Na4InGa3Bi2Sb14 (Pm)
functional: HSE06
calculated minimum vertical gap between the valence and conduction bands: 0.68 eV

Mg2Zr7O16 (P-1), temperature: 300
functional: Boltzmann equation in PET-MAD, on a structure that the potential relaxed and DFT didn't
fractional contribution of the wave-like channel to κph at T = 300 K from the BTE using a machine-learning potential (MLP): 38.03 %
phonon mean free path at which the normalized cumulative κL reaches 0.5 (BTE with an MLFF, T = 300 K): 14.0 nm
aa component of the lattice thermal conductivity tensor at 300 K (phonon Boltzmann equation, ML interatomic potential): 2.54 W/(m K)
lattice thermal conductivity κb at 300 K from BTE calculations with an ML potential: 2.52 W/(m K)
MLIP-based BTE lattice thermal conductivity along c at 300 K: 2.48 W/(m K)

Mg8ZnN6 (P6_3/mcm)
functional: r2SCAN
phononic thermal conductivity κph parallel to the crystallographic a axis at 300 K from the BTE at the r2SCAN level: 6.09 W/(m K)
κph(300 K) parallel to b from the Peierls–Boltzmann equation at the r²SCAN level: 6.09 W/(m K)
lattice contribution to the c-axis thermal conductivity at 300 K from Boltzmann transport theory at the r2SCAN level: 8.66 W/(m K)
thermal-conductivity-weighted median phonon mean free path at 300 K from r2SCAN BTE calculations: 44.8 nm
r2SCAN-BTE orientationally averaged lattice thermal conductivity at 300 K in the isotopically pure limit: 7.13 W/(m K)
four-phonon contribution to the total scattering rate of heat-carrying phonons at 300 K (BTE, r2SCAN): 4.1 %

In4Te2S (Pnnm)
functional: HSE06
calculated electronic band gap: 0.33 eV

RuSbAs (Pmn2_1)
functional: r²SCAN+rVV10
volume per atom: 18.9 Å^3/atom

Sb4TeS5 (Pmn2_1)
functional: r²SCAN+D4
magnetic moment per atom: 0.00 μB per atom

La6Ga24Sb29 (P-3m1)
functional: PBEsol
magnetic moment per atom: 0.00 μB per atom

Mg3VS4 (Pm-3m), start: r²SCAN
functional: spin-polarised G₀W₀@r²SCAN (with PBEsol+U's spin-orbit coupling added)
Eg (r²SCAN+G₀W₀+SOC): 2.75 eV
CBM exchange splitting Δex (G₀W₀/r²SCAN + SOC): 0.00 eV
r2SCAN+G0W0+SOC separation between the conduction band edge and the lowest unoccupied d state: 0.00 eV

Ag2InAlTe4 (Pc)
functional: r2SCAN
bulk modulus B: 43 GPa

Zn2AlTaN4 (I-42m)
functional: HSE06
volume per atom: 12.0 Å^3/atom

CaAg2Si2(101) surface (Pmma)
functional: r2SCAN
γ_surf: 0.91 J/m2

SmPd5Ag2 (I4/mmm)
functional: r2SCAN
electron-phonon resistivity at 300 K: 9.4 μΩ-cm

thallium bismuth sulfide (R-3m), temperature: 600, bands: hse06, carriers: electrons, doping: 19
functional: phonons at Γ and the response to a field (r²SCAN+rVV10)
AMSET input static dielectric constant ε0: 85.1
effective polar optical phonon energy ħω_po: 26 meV

Y4Te3I (Cmmm)
functional: r²SCAN+rVV10
formation energy from the elements: -1.32 eV per atom

Cs2Sn5Si3B16N16F24 (P1)
functional: HSE06
formation energy from the elements: -2.10 eV per atom

Bi4MnS7 (P-3m1)
functional: r²SCAN+rVV10
density: 6.26 g cm⁻³
energy above the convex hull of competing phases: 45 meV per atom
atomisation energy per atom: 3.45 eV per atom

YIn11N12 (Pmc2_1)
functional: r²SCAN+rVV10
formation energy from the elements: -0.28 eV per atom

Rh3GaPb2 (P6/mmm)
functional: r2SCAN
formation energy from the elements: -0.15 eV per atom

Ru4ZnSi3 (R-3m), spin-orbit: if heavy
functional: phonons alone in r²SCAN, at 300 K
resistivity due to electron-phonon scattering at 300 K: 11.10 μΩ-cm
r2SCAN electron mean free path at 300 K, including any spin-orbit correction: 12.6 nm

NiPd3 (I4/mmm)
functional: PBEsol
average phonon-limited current spin polarization: 59 %
highest spin polarisation of the phonon-limited conductivity along any direction: 62 %
magnitude of the mean phonon-limited current spin polarization: 59 %
ρph(300 K) along the most conductive axis: 4.23 μΩ-cm

B6O7N5H11 (P-1)
functional: the Bethe-Salpeter equation (on r²SCAN's bands)
Eb^BSE (lowest singlet exciton): 1.681 eV
ΔEST: 284.1 meV
first bright exciton's oscillator strength in its most strongly absorbed polarisation: 21.6 per nm³
total oscillator strength of the lowest bright exciton: 7.20 per nm³
energy spacing from the lowest singlet exciton (S1) to the first nondark one: 126 meV
energy separation from S1 to the first bright excitonic state: 126 meV

ThRhSb (F-43m), temperature: 900, bands: hse06, carriers: holes, doping: 19
functional: strained cells' levels (r²SCAN, without spin-orbit coupling)
deformation potential constant for holes: 1.6 eV

La9ScAl4S21 (R3)
functional: r2SCAN
formation energy from the elements: -2.18 eV per atom

LaTmSc2O6 (Pmc2_1)
functional: r2SCAN
energy above the convex hull of competing phases: 36 meV per atom